Crystal	Symmetry	System	Functional	net magnetic moment μ [μ_B/atom]
Fe₅Co₆In	Immm	ε_biax = +1.6% in the (001) plane	DFT-PBEsol	1.96
CoFeBi₂O₈	Cmmm	pressurized to 1.5 GPa	DFT (r2SCAN)	0.39
MnAgTl₂Te₄	I4̄2m	-	hybrid DFT (HSE06)	0.56
NpCl3	P63/m	-	N12	1.00
MgV₂O₅	Cmcm	pressurized to 12 GPa	LAK	0.25
Ti₂TaV₃C₄	P3̄m1	pressurized to 8 GPa	DFT-PBEsol	0.16
SnB2VO6	R-3	-	DFT (r2SCAN)	0.10
Zr₃VS₃Se₅	P3m1	-	GAM	0.10